crystal; space group; system; functional; remark; result
NbAl3; I4/mmm; Ru on Al's site, the lowest of the inequivalent sites, rich limits set by the pure elements or spontaneous vacancies, ignoring other compounds; optB86b-vdW on r2SCAN geometries; not checked against measurements; "solution energy of Ru under Nb-rich conditions, relative to bulk Ru 0.64 eV; solution energy of Ru under Al-rich conditions, relative to bulk Ru 1.20 eV"
interstitially incorporated Ag in amorphous Ir45Ta55; -; geometry-optimized from the largest cavities, site average; PBEsol on r2SCAN geometries; "not checked against measurements; a learned potential made the glass"; heat of solution relative to bulk Ag 0.98 eV
tetragonal Ta4N3; I4/mmm; point defect Li_{i}, vacancy-ordered B1 superstructure; optB86b-vdW on r2SCAN geometries; not checked against measurements; dissolution energy of Li, referenced to bulk Li 3.70 eV
hydrogenated amorphous silicon, with 10% H (modelled as H12Si108); -; one Xe atom, at one cell's lowest site, centred 2.55 Å from the nearest atom of the undisturbed glass, closest contact Xe to H 2.72 Å; r2SCAN on r2SCAN+rVV10 geometries; "not checked against measurements; a learned potential made the glass"; E_sol (vs. free gas, < 0 if bound) 0.21 eV
hexagonal niobium disilicide (NbSi2); P6222; point defect Ti_{Nb}, chemical potentials bounded by the elemental phases or spontaneous vacancy formation, competing compounds not considered; PBEsol on r2SCAN geometries; not checked against measurements; "solution energy of Ti under Nb-rich conditions, relative to bulk Ti -0.09 eV; solution energy of Ti under Si-rich conditions, relative to bulk Ti -2.07 eV"
cubic ScAl; Pm-3m; point defect Ge_{Sc}, chemical potentials bounded by the elemental phases or spontaneous vacancy formation, competing compounds not considered; RPBE on r2SCAN geometries; not checked against measurements; "solution energy of Ge under Sc-rich conditions, relative to bulk Ge 1.25 eV; solution energy of Ge under Al-rich conditions, relative to bulk Ge 0.39 eV"
orthorhombic titanium monosilicide (TiSi); Pnma; point defect Pt_{Si}; PBEsol on r2SCAN geometries; not checked against measurements; solution energy of Pt relative to bulk Pt and bulk Si 0.67 eV
tetragonal Nb4N3; I4/mmm; V_N–F complex, the lowest of the inequivalent N sites, F coordinated by 6 Nb, vacancy formation included, F supplied by HF releasing H2, removed N to the pure element; RPBE on rescaled r2SCAN geometries; not checked against measurements; "E_sol (no ZPE) 2.95 eV; dissolution energy with r2SCAN zero-point correction 2.89 eV"
IrO2; P42/mnm; He trapped at a vacancy of Ir, He next to 6 O, including the vacancy's formation, He taken from He gas, removed Ir referred to the pure element; PBEsol on rescaled r2SCAN geometries; not checked against measurements; "E_sol (no ZPE) 4.04 eV; dissolution energy with r2SCAN zero-point correction 4.13 eV"
trigonal divanadium nitride (V2N); P-31m; point defect Ti_{V}, chemical potentials bounded by the elemental phases or spontaneous vacancy formation, competing compounds not considered; PBEsol on r2SCAN geometries; not checked against measurements; "solution energy of Ti under V-rich conditions, relative to bulk Ti -0.54 eV; solution energy of Ti under N-rich conditions, relative to bulk Ti -2.23 eV"
cubic rhodium aluminide (RhAl); Pm-3m; point defect P_{i}, lowest-energy site, P coordinated by 2 Al and 4 Rh, P from PH3 with H2 as by-product; r2SCAN+rVV10 on rescaled r2SCAN geometries; "not checked against measurements; the small cell strains the interstitial, raising its energy"; "E_sol (no ZPE) 5.82 eV; dissolution energy with r2SCAN zero-point correction 5.66 eV"
trigonal diniobium nitride (Nb2N); P-31m; point defect Ga_{N}, most favorable crystallographically distinct site, rich conditions limited only by the pure elements or spontaneous vacancies, no other intermetallics or compounds included; optB86b-vdW on r2SCAN geometries; not checked against measurements; "solution energy of Ga under Nb-rich conditions, relative to bulk Ga 2.93 eV; solution energy of Ga under N-rich conditions, relative to bulk Ga 6.08 eV"
excess Sb atom dissolved in OSG (SiCOH) with 1 methyl : 3 Si; -; total cell charge 0, mean over cells of the lowest-energy site; DFT (r2SCAN); "not checked against measurements; the glass is a bond-switching model"; "heat of solution relative to bulk Sb 2.06 eV; solution energy referenced to the isolated Sb atom -0.48 eV"
orthorhombic zirconium disilicide (ZrSi2); Cmcm; point defect Hf_{Zr}; PBEsol on r2SCAN geometries; not checked against measurements; solution energy of Hf relative to bulk Hf and bulk Zr 0.29 eV
cubic hafnium carbide (HfC); Fm-3m; V_Hf–B complex, B in 4-fold C coordination, displaced host C, vacancy-formation cost included, B sourced from B2H6 → H2 release, removed Hf to elemental Hf; DFT (r2SCAN); not checked against measurements; "E_sol (no ZPE) 7.32 eV; E_sol (with ZPE) 6.98 eV"
tetragonal titanium trialuminide (TiAl3); I4/mmm; point defect Be_{Ti}; PBEsol on r2SCAN geometries; not checked against measurements; solution energy of Be relative to bulk Be and bulk Ti 2.97 eV
an extra Pt atom in amorphous W50Si20N30; -; relaxed from the largest voids, mean over sites; PBEsol on r2SCAN geometries; "not checked against measurements; a learned potential made the glass"; heat of solution relative to bulk Pt -0.23 eV
GeSe2 glass; -; one CH4 molecule, guest in the most stable position of one cell, its centre 3.61 Å from the nearest atom of the empty glass, nearest guest–host pair H–Se at 3.09 Å; PBE0-D3(BJ) on r2SCAN+rVV10 geometries; "not checked against measurements; a learned potential made the glass"; E_sol (vs. free gas, < 0 if bound) -0.34 eV
hexagonal tantalum nitride (TaN); P-62m; V_N–I complex, I coordinated by 5 Ta and 6 N, vacancy formation energy included, I referenced to I2 gas and removed N to elemental N; DFT (r2SCAN); "not checked against measurements; the small cell strains the trapped impurity, raising its energy"; "E_sol (no ZPE) 13.00 eV; E_sol (with ZPE) 13.04 eV"
Pd2Si; P-62m; Cr on Pd's site, the lowest of the inequivalent sites; DFT (r2SCAN); not checked against measurements; solution energy of Cr relative to bulk Cr and bulk Pd 0.89 eV
tetragonal tungsten disilicide (WSi2); I4/mmm; point defect Hf_{W}, chemical potentials bounded by the elemental phases or spontaneous vacancy formation, competing compounds not considered; RPBE on r2SCAN geometries; "not checked against measurements; may not be converged with the cell's size"; "solution energy of Hf under W-rich conditions, relative to bulk Hf 0.39 eV; solution energy of Hf under Si-rich conditions, relative to bulk Hf -0.52 eV"
Ta2AlC; P63/mmc; Fe on C's site; optB86b-vdW on r2SCAN geometries; not checked against measurements; Fe impurity formation energy, referenced to bulk Fe and diamond 5.23 eV
hexagonal cobalt (Co); P63/mmc; S bound to a monovacancy, FM state, S 12-fold coordinated to Co, vacancy formation energy included, S chemical potential from S2(g); RPBE; not checked against measurements; "E_sol (no ZPE) 0.34 eV; E_sol (with ZPE) 0.33 eV"
hexagonal vanadium disilicide (VSi2); P6222; V_Si–N complex, N with 1 Si and 3 V neighbors, incl. Si vacancy formation, μ_N from NH3 with H2 as product, μ_Si from pure Si; RPBE on rescaled r2SCAN geometries; not checked against measurements; "E_sol (no ZPE) 3.65 eV; dissolution energy with r2SCAN zero-point correction 3.23 eV"